* hexagonal Sc$_{11}$ZrCo$_{7}$B$_{16}$ (space group P6/mmm, #191): DFT (r2SCAN) K$_{0}$ 165 GPa
* orthorhombic MnFe$_{3}$In$_{4}$O$_{12}$ (space group Pmmn, #59): r2SCAN+U volume 11.8 Å3/atom
* tetragonal LiV$_{2}$Co$_{2}$Pd$_{7}$ (space group P4/mmm, #123): DFT (PBEsol) G 90 GPa, Young modulus 231 GPa
* tetragonal CoIr (111) (space group I4$_{1}$/amd, #141): DFT (r2SCAN) vacuum work function 4.95 eV
* rhombohedral Ca$_{2}$PdZrO$_{6}$ (space group R3, #146): DFT (r2SCAN) volume 13.1 Å3/atom
* monoclinic MnFe$_{3}$F$_{10}$ (space group P2/c, #13): r2SCAN+U largest site-resolved magnetic moment 4.10 μB, magnetization 0.00 T, magnetic energy difference ΔE = E$_{other}$ − E$_{FM}$ (lowest-energy other order) -82 meV per magnetic atom
* Pa2TcGa (space group No. 225): hybrid DFT (HSE06) calculated energy band gap 0.00 eV
* monoclinic Li$_{2}$Fe$_{3}$N$_{3}$ (space group Cm, #8), double counting: fixed, bands: pbesol, kelvin: 600: PBEsol+DMFT at 600 K with a fixed double counting magnetic-ion contribution to the states at the poorer edge of the DMFT gap (0 if there is no gap or a wide band sets it) 0.00 %, DMFT average long-lived local moment per Fe atom 2.47 μB
* BaFeSn (space group P63/mmc): DFT (r2SCAN) formation enthalpy -0.16 eV/atom
* monoclinic NiFe$_{2}$Cl$_{6}$ (space group C2/c, #15): r2SCAN+U+rVV10 net magnetization 0.00 Bohr magnetons per atom
* Ba3Cu2Ga (space group C2/m): DFT (r2SCAN) ρ 4.44 g/cm^3, energy of cohesion 2.95 eV/atom
* WRuIr2Pt (space group C2/m): DFT (r2SCAN) E$_{compound}$ − E$_{competing}$ phases 19 meV atom⁻¹, Fermi-level density of states 0.61 per eV per atom
* orthorhombic Hf$_{5}$Ti$_{2}$B$_{2}$ (space group Pmn2$_{1}$, #31): DFT (r2SCAN) formation enthalpy -0.35 eV/atom
* triclinic CaGe$_{2}$Bi$_{2}$ (space group P$\bar{1}$, #2): DFT (r2SCAN) formation enthalpy -0.16 eV/atom
* AlMo5O9 (space group P2/c): r2SCAN+U formation enthalpy -2.09 eV/atom
* orthorhombic KTiF$_{4}$ (space group Pnma, #62): r2SCAN+U calculated energy band gap 2.24 eV